Calculated properties

Sr2Au3In5 [Cmc21]; r²SCAN; states at the Fermi level per eV per atom of its element (Sr 4d): 0.41; states at the Fermi level per eV per atom of its element (Au 5d): 0.069; states at the Fermi level per eV per atom of its element (In 5s): 0.065; states at the Fermi level per eV per atom of its element (In 5p): 0.43
Hf4C2SbS [P-6m2]; r²SCAN; bulk modulus: 167 GPa
Y8As3PSe3 [R-3m]; r²SCAN+rVV10; band centre from the Fermi level (filled shells, P 3p): -3.34 eV; electrons per atom (filled shells, Se 4p): 4.6; band centre from the Fermi level (filled shells, Se 4p): -4.87 eV
Os2Gd3O10 [P-1]; r²SCAN; states at the Fermi level per eV per atom of its element (Gd 5d): 0.043; states at the Fermi level per eV per atom of its element (Gd 4f): 0.006; states at the Fermi level per eV per atom of its element (Os 5d): 0.70; states at the Fermi level per eV per atom of its element (O 2p): 0.14
CuCo2La [R-3m]; r²SCAN; unscreened plasma energy of free electrons: 3.31 eV; least unscreened plasma energy over polarisations: 2.46 eV; lowest plasmon: 9.66 eV; plasmonic quality −ε1/ε2 at 633 nm: 0.10; sunlight absorbed by an opaque piece: 40 %; daylight through a 10 nm film: 24 %
Fe5WTi6 [Immm]; r²SCAN; energy of formation: -0.1 eV per atom
ordered Sr3.5Ca0.5PdO6 [R32]; r²SCAN; bulk modulus: 107 GPa
PuH2Cl6 [C2/c]; r²SCAN+rVV10; energy of formation: -1.4 eV per atom
Sn3Rh2NiSc3 [P-62m]; r²SCAN; electrons per atom (filled shells, Sc 3d): 1.8; band centre from the Fermi level (filled shells, Sc 3d): -2.15 eV; electrons per atom (filled shells, Ni 3d): 8.9; band centre from the Fermi level (filled shells, Ni 3d): -2.16 eV; electrons per atom (filled shells, Rh 4d): 8.5; band centre from the Fermi level (filled shells, Rh 4d): -2.46 eV
IrWB4 [P-6m2]; r²SCAN; elastic constant (C11): 497 GPa; elastic constant (C12): 203 GPa; elastic constant (C13): 147 GPa; elastic constant (C33): 927 GPa; elastic constant (C44): 195 GPa
AlMoTi3 [Cmcm]; r²SCAN; quadrupole coupling size (Al): 0.975 MHz; highest NQR line (Al): 0.286 MHz
Fr2MnTiS4 [Fddd]; r²SCAN+rVV10; sizes of spin moments (with spin-orbit coupling, Mn): 4.00 μB; sizes of spin moments (with spin-orbit coupling, Ti): 0.17 μB